LDA (VWN) run on 1T-TiSe2 [P-3m1] finished: density of states within about 0.4 eV of the Fermi level = 0.337 states/eV per atom
MACE-MPA-0 (machine-learned potential) run on Sc2TaNbO8(010) slab [Cmmm, orthorhombic], 10.4 Å film finished: surface energy = 0.51 J/m2